{"compound": "AgSi31B16P16", "space_group": "C2", "method": "DFT (r2SCAN)", "maximum local magnetic moment [μ_B]": 0.10, "volume magnetization μ_0M [T]": 0.01}